DFT results

Within r2SCAN ΔSCF on r2SCAN+rVV10 geometries, a Xe atom (bonded to Hf of the surface) of reacted XeF2 (split into Xe (on Hf) and 2 × F (on Hf)) on bare, unpassivated (-111) surface of the monoclinic polymorph of HfO2 (0.76 nm⁻² coverage) (remark: its lab check passed, but had no case like this; other products may be lower) is found to have a core-level Xe 3d5/2 binding energy (from the vacuum level of the adsorbate-free surface, calibrated to one measured line) of 675.82 eV.
Within optB88-vdW//rev-vdW-DF2, the reaction CHCC* → CH* + C2* on W(110) (remark: the same calculation in rev-vdW-DF2 missed its lab check) is found to have an activation barrier from the adsorbed reactant of 0.33 eV.
Within TASK, rhenium carbide (Re2C) (P63/mmc, no. 194) (remark: not checked against measurements) is found to have a Fermi surface area summed over both spins of 27.8 Å⁻², a mean Fermi velocity of 9.05 ×10⁵ m/s and a density of states at the Fermi level of 0.221 states/(eV atom).
Within r2SCAN+rVV10, the etch step (*GeH)(*Si)2SiF + HF(g) + H2O(g) → (*GeH)(*Si)SiF2 + *SiH + H2O(g) (HF breaking the Si-Si back bond, with H2O as the proton's relay) on hydrogen-passivated Si0.5Ge0.5(100)-2×1 surface with a single H bonded to every dimer atom (Si site, nearest neighbors before the step: F 1.62 Å, Si 2.35 Å, Si 2.36 Å, Ge 2.46 Å, bond broken: 2.36 Å, cell area: 1.22 nm²) (remark: one random arrangement of the alloy; so low a frequency is only rough) is found to have a lower bound on the transition state's imaginary frequency of 112 cm-1.
Within HSE06-D3(BJ)//r2SCAN+rVV10, the reaction O-H* + Ru(cymene)(chd) → O-Ru(cymene)(chd·H)* (Ru(cymene)(chd) = (1,3-cyclohexadiene)(p-cymene)ruthenium) on Cu2O(100) with 5.6 bridging OH per nm² (a model of copper's native oxide) (1.43 nm² cell) (remark: r2SCAN+rVV10 missed its lab check on barriers; a lower path may exist; crowded by its periodic images) is found to have an activation barrier (from the adsorbed state) of 1.68 eV.
Within LAK ΔSCF on r2SCAN geometries, an O atom (neighbours Zn at 1.95 Å (which has 4 O), Zn at 2.00 Å (4 O), Zn at 2.04 Å (4 O), Zn at 2.07 Å (4 O)) in amorphous indium gallium zinc oxide with an atomic ratio of In:Ga:Zn = 1:1:2 (defect-free, melt-quenched sample 6) (remark: not checked against measurements; a learned potential made the glass) is found to have a core-level O 1s binding-energy shift (relative to its element's mean in the defect-free film) of 0.21 eV.
the reaction Al(MeCp)I2* → Al(MeCp)I* + I* on Al/Sc-terminated Al3Sc(111) was studied in harmonic transition-state theory on r2SCAN+rVV10//rev-vdW-DF2 (remark: the same calculation in rev-vdW-DF2 missed its lab check on barriers), where its log10 of the forward rate constant in s⁻¹ (200 °C) equals 11.4, its log10 of the forward rate constant in s⁻¹ (300 °C) equals 11.6, its log10 of the forward rate constant in s⁻¹ (400 °C) equals 11.7 and its log10 of the reaction probability per collision from the gas (300 °C) equals 0.0.
the gas-phase dissociative electron attachment e⁻ + Ta(NtBu)F2 → Ta(NtBu)F⁻ + F was studied in PBE0-D3(BJ)//ωB97X-D3(BJ) (remark: not checked against measurements), where its thermochemical threshold energy at 0 K equals 5.34 eV.
Within r2SCAN-D4//PBE0-D3(BJ), the gas-phase reaction Rh(Me-amd)(CO)2 → Rh(Me-amd)(CO) + CO (Me-amd: N,N'-dimethylacetamidinate) (remark: not checked against measurements) is found to have a reaction enthalpy at 298 K of 243.0 kJ/mol.
tetragonal (P42/nmc) Hf0.75Zr0.25O2 with Ba on 3.12% of the cation sites and compensating vacancies on 1.56% of the O sites (stress-free, one quasi-random Hf23Zr8BaO63 cell) was studied in r2SCAN+rVV10 (remark: this method missed its lab check; the tetragonal cell is distorted, and is tetragonal only on average), where its mean static permittivity (at fixed strain) equals 35.2, its lowest principal static permittivity (at fixed strain) equals 29.0, its middle principal static permittivity (at fixed strain) equals 30.4 and its highest principal static permittivity (at fixed strain) equals 46.2.
MoO2(HBr)(NH2)Br* on the Mo/N-terminated β-Mo2N(001) surface was studied in r2SCAN+rVV10//rev-vdW-DF2 (remark: the same calculation in rev-vdW-DF2 missed its lab check; some starts fell apart, so it may be short-lived), where its formation energy (against Mo(s), HBr(g), NH3(g), H2O(g) and H2(g)) equals -6.34 eV.
Sb on Ga's site in beta-Ga2O3 (C2/m) (octahedral Ga site, neutral, averaged over directions) was studied in HSE06 (partly with r2SCAN force constants) + T-matrix and Boltzmann transport (remark: the same calculation in r2SCAN missed its lab check), where its threshold defect concentration (lowering the lattice thermal conductivity at 300 K by 10%) equals 2.9e+19 cm⁻³ and its threshold defect concentration (lowering the lattice thermal conductivity at 300 K by 50%) equals 5.8e+20 cm⁻³.
InGaZnO4 (R3m) with Ta on 25% of the Ga sites (3.1×10²¹ cm⁻³) (crystal with Ga and Zn in separate layers, periodic array of neutral dopants, at the undoped r2SCAN lattice, no spin-orbit coupling) was studied in r2SCAN (remark: not checked against measurements; dopant states pin the Fermi level, so the carrier count is an estimate), where its mean energy of the second-lowest minority-spin Ta d level in the conduction band (above the valence band edge) equals 4.90 eV, its bottom of the second-lowest minority-spin Ta d level in the conduction band (above the valence band edge) equals 4.60 eV, its top of the second-lowest minority-spin Ta d level in the conduction band (above the valence band edge) equals 5.35 eV, its filling of the second-lowest minority-spin Ta d level in the conduction band equals 0.0 % and its share on Ta of the second-lowest minority-spin Ta d level in the conduction band equals 62 %.
the gas-phase reaction CHCCHCCHCHO → CHCCCCHCHO + H was studied in rev-vdW-DF2//PBE0-D3(BJ) (remark: not checked against measurements), where its reaction enthalpy at 298 K equals 317.2 kJ/mol.
Within ωB97M-V//ωB97X-D3(BJ), the gas-phase addition CrO2Cl2 + H2 → Cr(OH)2Cl2 (remark: not checked against measurements) is found to have a reaction enthalpy at 298 K of -274.2 kJ/mol, a Gibbs energy of reaction at 100 °C and 1 bar of -241.9 kJ/mol, a Gibbs energy of reaction at 200 °C and 1 bar of -233.1 kJ/mol, a Gibbs energy of reaction at 300 °C and 1 bar of -224.4 kJ/mol and a Gibbs energy of reaction at 400 °C and 1 bar of -215.7 kJ/mol.
Within rev-vdW-DF2, single Na atom on freestanding pristine monolayer 1H-NbS2 (at the relaxed adatom position) (remark: the same calculation in r2SCAN+rVV10 missed its lab check) is found to have a distance from the sheet's mid-plane of 3.54 Å.
Within LAK + Boltzmann transport with a constant mean free path, YMoC2 (Pnma) (r2SCAN structure, axes b < a < c) (remark: not checked against measurements) is found to have a transverse orbital magnetoresistance Δρ/ρ (averaged over three axes, with field times mean free path at 100 T nm) of 2.1 %, a transverse orbital magnetoresistance Δρ/ρ (averaged over three axes, with field times mean free path at 1000 T nm) of 58 %, a longitudinal orbital magnetoresistance Δρ/ρ (averaged over three axes, with field times mean free path at 100 T nm) of 0.92 % and a longitudinal orbital magnetoresistance Δρ/ρ (averaged over three axes, with field times mean free path at 1000 T nm) of 19 %.
Within rev-vdW-DF2 on r2SCAN+rVV10 geometries, the reaction Si-C + H2O → Si-OH + H-C of one molecule with one Si-C bond in hydrogenated amorphous silicon carbide (SiC:H) with 42% H (modelled as Si40C44H60) (at one 1.9 Å bond picked as typical, with the attacked Si bonded to 4 C, and the leaving C to 2 H and 2 Si at angles of 106°, 108° and 109° to the bond) (remark: not checked against measurements; the glass is a bond-switching model) is found to have an energy of the molecule beside the bond before it reacts (relative to the free gas and the empty glass) of -0.16 eV.
Al(CH3)(a) → Al(a) + CH3(a) on the (110) face of RhAl exposing both Al and Rh was studied in rev-vdW-DF2 (remark: this method puts whole depositions too far uphill), where its reaction energy (each species adsorbed separately) equals 0.88 eV.
gaseous AlH2(SH)⁻ (doublet, anion of: dihydrido(sulfanyl)aluminium) was studied in ωB97X-D3(BJ), where its Al-H distance (center to ligand) equals 1.632 Å, its Al-S distance equals 2.312 Å, its H-Al-H angle equals 113 degrees, its smallest H-Al-S angle equals 104 degrees and its largest H-Al-S angle equals 110 degrees.
Within r2SCAN, an O atom (bonded to 2 In and 2 Ga; to 2 In and 1 Ga without the defect; 2.82 Å from the defect) at an O vacancy holding two H (charge +2; as one H on metal and a hydroxyl; the missing O was bonded to 1 In, 1 Ga and 1 Zn; nearest metals Ga at 1.6 Å, Zn at 2.0 Å, Zn at 3.0 Å, In at 3.0 Å and In at 3.6 Å) in underdense amorphous InGaZnO4 of density 5.24 g/cm³ (remark: such values missed their lab check; a learned potential made the glass) is found to have a quadrupole coupling C_Q of ¹⁷O of 2.88 MHz and a field-gradient asymmetry η of 0.77.
cleavage of the NH–C bond in gas-phase HNC (parent molecule: hydrogen isocyanide) was studied in r2SCAN-D4//ωB97X-D3(BJ) (remark: not checked against measurements), where its bond dissociation energy at 0 K equals 8.84 eV.
Si at the Se position (SiSe) in As2Se3 (C2/m, no. 12) (4i lattice site bonded to 3 As, mean bond length 2.64 Å, formation energies referenced to the elements in their standard phases) was studied in HSE06 (remark: not checked against measurements), where its formation energy with Fermi level in mid gap equals 1.25 eV, its most stable charge with Fermi level in mid gap equals -2 e, its formation energy with Fermi level at valence band top (charge 0) equals 1.27 eV and its formation energy with Fermi level at valence band top (charge -2) equals 2.27 eV.
Within HSE06-D3(BJ)//r2SCAN+rVV10 with a CCSD(T) cluster correction, the etch step (*Ge)3GeCl + H2O(g) + H2O(g) → (*Ge)3Ge(OH) + HCl(g) + H2O(g) (H2O replacing Cl, with a second H2O as the proton's relay) on (111) surface of germanium with every outermost atom terminated by a single chlorine atom (computational cell spanning 1.25 nm² in the surface plane) (remark: r2SCAN+rVV10 missed its lab check on barriers; a lower path may exist) is found to have an activation barrier (from the adsorbed state) of 0.96 eV, a transition-state energy (relative to the separated reactants) of 0.56 eV, a reverse barrier (from the adsorbed products) of 0.57 eV and an overall barrier (largest rise from any state to a later one, desorption included) of 0.96 eV.
Within PBEsol + Boltzmann transport with a constant mean free path, IrBi2 intermetallic (P21/c, no. 14) (r2SCAN-optimized geometry with lattice parameters b < a < c) (remark: the same calculation in r2SCAN missed its lab check; without dispersion, so weakly bound layers or chains may lie too far apart; so anisotropic that a polycrystal's value can lie far from the mean) is found to have an ordinary weak-field Hall coefficient at 295 K (negative if electron-like) (averaged over directions) of -3.87 ×10⁻¹⁰ m³/C.
An O atom (bonded to 2 Ga and 1 Zn; 3.76 Å from the defect) at an O vacancy holding one H (charge -1; as H on metal; the missing O was bonded to 3 Ga; nearest metals Ga at 1.5 Å, Ga at 1.7 Å, Ga at 1.9 Å, Ga at 3.3 Å and Ga at 3.5 Å) in amorphous GaZnO_x (Ga/Zn = 5/1) was studied in r2SCAN (remark: not checked against measurements; a learned potential made the glass; metals trap two of the electrons, and in HSE06 such forms are almost never as stable as charge +1; without the cell's charged background, about 0.2 eV higher per unit of positive charge; with the core hole its sign may differ), where its initial-state O 1s binding-energy shift (relative to its element's mean in the defect-free film) equals -0.16 eV and its initial-state O 1s binding-energy shift (relative to the same atom without the defect) equals -0.05 eV.
the gas-phase dissociative electron attachment e⁻ + InF3(py) → InF2(py)⁻ (as loosely held pieces) + F (py: pyridine) was studied in r2SCAN-D4//ωB97X-D3(BJ) (remark: not checked against measurements), where its thermochemical threshold energy at 0 K equals 2.34 eV.
Within RPBE + transition-state theory with r2SCAN vibrations, Si on V's site paired with one V vacancy in VSi2 (P6222) (remark: the same calculation in r2SCAN missed its lab check on diffusion in compounds; a lower path may exist; uses lower magnetic states in which it wasn't relaxed) is found to have a log10 of the defect's own diffusion coefficient in cm²/s at 300 °C (along c) of -36.9.
Within HSE06-D3(BJ)//r2SCAN+rVV10, the reaction Zn(CF3COO)2* + 2 H* (on O) → Zn vacancy holding 2 H + Zn(CF3COO)2(g) at a top Zn atom (originally bonded to 3 O) on bare wurtzite ZnO(10-10) (1.34 nm² cell) (remark: not checked against measurements; a state may be metastable) is found to have a desorption energy of the etch product of 4.18 eV.
a 2-atom Mn cluster on monolayer WSe2 (unreacted with the surface) was studied in HSE06+D3(BJ)//r2SCAN+rVV10 (remark: the same calculation in r2SCAN+rVV10 missed its lab check; the heaped form may be barely stable, or a saddle), where its energy of the heaped or upright form less the flat-lying form equals 0.53 eV.
The jump of one solute Ge atom into a neighboring Rh vacancy in Rh (Fm-3m) (2.69 Å jump with fractional vector 0, 0.5, 0.5) was studied in RPBE (remark: not checked against measurements), where its energy barrier equals 0.40 eV.
Within PBEsol ΔSCF on r2SCAN+rVV10 geometries, an F atom (bonded to Si; one of 2 alike) of intact adsorbed SiF4 on pristine α-Al2O3(0001) (0.73 nm⁻² coverage) (remark: its lab check passed, but had no case like this; partly dissociated, with a bond stretched by over 18%; a bond of the surface opens) is found to have a core-level F 1s binding energy (from the vacuum level of the adsorbate-free surface, calibrated to one measured line) of 692.18 eV.